## SbNbTe4 in P-6m2, at 4 GPa
DFT (r2SCAN) results
density of states within about 0.2 eV of the Fermi energy: 0.782 states/eV per atom